DFT results

GaAgSeS (Cc) was studied in r²SCAN, where its 1D u_rms(Ag) at 298 K equals 0.173 Å, its 1D u_rms(Ga) at 298 K equals 0.108 Å, its 1D u_rms(Se) at 298 K equals 0.117 Å and its 1D u_rms(S) at 298 K equals 0.115 Å.
RhNi₄Fe₃ (Pmma) was studied in r2SCAN with spin–orbit coupling, where its Rh orbital moment for magnetization along the c axis equals 0.052 Bohr magnetons and its m_orb(Rh) for M ∥ a equals 0.054 Bohr magnetons.
The 197Au Mössbauer resonance in AuZr₂Mg (P4mm) was studied in r²SCAN, where its QS(Au) equals -0.78 mm/s, its Au-site Vzz equals -7.37 ×10²¹ V/m² and its electric field gradient asymmetry η at the gold nucleus equals 0.00.
HgLiNa₂Br₅ (Cmc2₁) was studied in r2SCAN+rVV10, where its Hg-site Vzz equals -9.62 ×10²¹ V/m² and its electric field gradient asymmetry η at the mercury nucleus equals 0.19.
Within r²SCAN, the 193Ir Mössbauer resonance in ZnAuIrNb (P4mm) is found to have a QS(Ir) of 1.51 mm/s, an Ir-site Vzz of 9.78 ×10²¹ V/m² and an electric field gradient asymmetry η at the iridium nucleus of 0.00.
Within r2SCAN+rVV10, Tl₂K₂Te₂Se (C2/m) is found to have a Tl-site Vzz of -19.7 ×10²¹ V/m².
WMgSr₂O₆ (I4/m) (300 K) was studied in r²SCAN, where its lattice thermal conductivity (kL) equals 2.0 W/mK, its isotopically pure lattice thermal conductivity equals 2.0 W/mK, its lattice thermal conductivity κL for 100 nm grains equals 1.9 W/mK, its thermal diffusivity of the lattice equals 0.75 mm²/s and its heat-capacity-weighted phonon–phonon linewidth in per cent of frequency equals 5.8.
Within r2SCAN with spin–orbit coupling, Sc6CoGa5 (Cmmm) is found to have a magnetocrystalline anisotropy constant of 0.0016 MJ/m³ and an E_MCA of 0.0022 meV per magnetic atom.
Within r2SCAN with spin–orbit coupling, Cd₂Ba₂As₃ (C2/m) (remark: The undoped crystal's own electrons and holes change the coefficient by 10 μV/K or more up to 10¹⁹ per cm³ at 600 K and up to 10¹⁹ at 900 K, and the second set's often at heavier doping and lower temperature too. Those values hang on the gap, and on giving electrons and holes the same relaxation time. r2SCAN usually makes a gap too narrow. HSE06 gives these bands a gap of 0.65 eV) is found to have an undoped thermopower at 300 K with ∇T along the direction of best electrical conduction of 77 μV/K, an undoped thermopower at 600 K with ∇T along the direction of best electrical conduction of 50 μV/K, an undoped Seebeck coefficient along the second-best conducting direction at 300 K of -322 μV/K and an undoped Seebeck coefficient along the second-best conducting direction at 600 K of -163 μV/K.
FePdAu (C2/m) was studied in r2SCAN with spin–orbit coupling, where its magnetocrystalline anisotropy constant equals 0.43 MJ/m³, its E_MCA equals 0.12 meV per magnetic atom, its μ₀H_a equals 1.2 T, its dimensionless magnetic hardness (κ) equals 0.80 and its theoretical maximum energy product equals 169 kJ/m³.
MoVFeO₇ (P1̄) (300 K) was studied in r2SCAN+U, where its 50% thermal conductivity accumulation frequency equals 81 1/cm.
AuNiMn (Cmcm) was studied in r2SCAN with spin–orbit coupling, where its m_orb(Mn) for M ∥ a equals 0.010 Bohr magnetons and its Mn orbital magnetic moment (spin quantization axis along b) equals 0.002 Bohr magnetons.
La₅Si₃ on top of InGaAs₂ (001) was studied in r2SCAN with HSE06 band edges (remark: this method failed its lab check), where its n-type barrier height equals -0.38 eV and its p-type barrier height equals 0.90 eV.
Within r²SCAN, Pu₃AcCs₂O₁₂ (P1̄) is found to have a net spin moment of 0.2 μB/atom.
IrCu₂Cl₈ (P1̄) was studied in r2SCAN+rVV10, where its magnetization equals 0.15 T and its spin polarisation at the Fermi level equals -100 %.
Hf on Si's site in Na2HfSi2O7 (P-1) (site 2i at 0.19 0.56 0.66, in the growth that favours it most) was studied in r2SCAN with HSE06 band edges, where its ΔEf(q = +1) with the Fermi energy at the VBM equals 0.68 eV, its ΔEf(q = 0) with the Fermi energy at the VBM equals 1.90 eV, its ΔEf(q = -1) with the Fermi energy at the VBM equals 8.09 eV and its ΔEf(q = -2) with the Fermi energy at the VBM equals 14.51 eV.
Ba₆TeS₄ (Cmcm) was studied in r2SCAN+rVV10, where its net spin moment equals 0.0 μB/atom.
Within r2SCAN+rVV10, Cd4Te3Se (Pmm2) is found to have a 1D u_rms(Cd) at 298 K of 0.160 Å, a 1D u_rms(Te) at 298 K of 0.139 Å and a 1D u_rms(Se) at 298 K of 0.135 Å.
Within r²SCAN, GaY₃N (Cmcm) is found to have a plasma frequency ωp of 2.21 eV, a Fermi-surface rms average of vF of 3.31 ×10⁵ m/s, a ρ·λ of 41.9 ×10⁻¹⁶ Ω m², a lowest Drude plasma frequency of 0.77 eV, a maximum Drude plasma frequency of 3.62 eV and a resistivity × MFP along the best axis of 17.9 ×10⁻¹⁶ Ω m².
Within r2SCAN with HSE06 band edges, a Si-on-Al substitution in Al₁₄Ca₁₁O₃₂ (C2) (4c position, (x, y, z) = (0.02, 0.13, 0.29), growth chemical potentials minimizing the defect's E_form) is found to have a ΔEf(q = -1) with the Fermi energy at the VBM of 6.69 eV.
Within r2SCAN with HSE06 band edges, F on N's site in NH4CsF2 (Pnma) (in equilibrium with the phases into which the crystal would decompose) (remark: further charges may be stable) is found to have a ΔEf(q = 0) with the Fermi energy at the VBM of 1.46 eV.
Within r²SCAN, LiSi₂N₃ (Cmc2₁) is found to have an upper bound on the polarization switching barrier of 287 meV atom⁻¹ and a polar well depth ΔE per atom (upper bound) of 287 meV atom⁻¹.
Within r²SCAN, In₅Ni₆Mg (Immm) is found to have a lowest bulk plasmon energy of 12.56 eV and a bandwidth of hyperbolic dispersion of 0.00 eV.
ScAuLa₂Te₅ (Cmc2₁) was studied in r2SCAN+rVV10, where its Au-site Vzz equals 12.7 ×10²¹ V/m², its electric field gradient asymmetry η at the gold nucleus equals 0.49, its modulus of the gold nuclear quadrupole coupling e²Qq/h equals 168 MHz and its highest Au NQR frequency equals 87.5 MHz.
Within r2SCAN with hybrid band edges, a film of amorphous ScN₀.₂₇O₁.₀₉ on Si (remark: a learned potential made the glass; this method failed its lab check) is found to have a conduction-band offset (ScN0.27O1.09 minus Si) of 1.227 eV.
Within r2SCAN with spin–orbit coupling, CuFeSb (P4/nmm) is found to have a magnetocrystalline anisotropy constant of -0.97 MJ/m³ and an E_MCA of -0.29 meV per magnetic atom.
KCrO2 (R-3m) was studied in r2SCAN with spin–orbit coupling, where its Cr orbital moment for magnetization along the c axis equals -0.025 Bohr magnetons.
C18H10F8 (P-1) was studied in r2SCAN+rVV10 shifted to the HSE06 gap, where its Vd equals 2.8.
enargite-type Cu₃PSe₄ was studied in r²SCAN, where its hole-polaron mass m_pol equals 0.45 m0.
Within r2SCAN shifted to the HSE06 gap, RuBaO₄F (P1̄) is found to have a theoretical energy difference ΔE (absorption onset minus band gap) of 0.08 eV, a direct absorption edge (α = 10 μm⁻¹) of 2.52 eV, a direct absorption coefficient at 589 nm of 0.19 per μm and a theoretical maximum power conversion efficiency of a 0.5 μm thick solar cell from direct absorption of 14.5 %.
RbCoIrS3 (P21/m) was studied in r²SCAN, where its Ir-site Vzz equals 4.22 ×10²¹ V/m², its electric field gradient asymmetry η at the iridium nucleus equals 0.91, its modulus of the iridium nuclear quadrupole coupling e²Qq/h equals 83.3 MHz and its highest Ir NQR frequency equals 47.1 MHz.
Within r²SCAN, IrCoCr₂ (P4/mmm) is found to have an Ir-site Vzz of 4.41 ×10²¹ V/m², an electric field gradient asymmetry η at the iridium nucleus of 0.97, a modulus of the iridium nuclear quadrupole coupling e²Qq/h of 87.1 MHz and a highest Ir NQR frequency of 49.9 MHz.